First-principles data

Q: What does r2SCAN+rVV10 give for an isolated Mo adatom on Cu(111) with 25% Bi in the top layer (remark: the adatom is metastable, as it's lower once it enters or rearranges the surface; functionals disagree on its spin; the added element's arrangement is assumed)?
A: The d_min(adatom–Cu) at the lowest-energy adsorption site is 2.61 angstrom, the vertical distance above the outermost atom of the clean surface, at the minimum-energy site is 1.09 angstrom, the q_Bader at the most stable adsorption site is 0.42 e and the magnitude of the Hirshfeld atomic spin population N↑ − N↓ of the adatom at the minimum-energy site is 3.33 μB.

Q: What does harmonic transition-state theory on rev-vdW-DF2 give for adsorbed AlH(CH3)2I + adsorbed Cu → adsorbed Al(CH3)2I + adsorbed CuH on Al-terminated θ-CuAl2(001) (remark: this method missed its lab check on barriers; only an estimate, as no saddle converged)?
A: The log10 of the backward rate constant in site⁻¹ s⁻¹ at 300 °C and unit coverages is 4.0.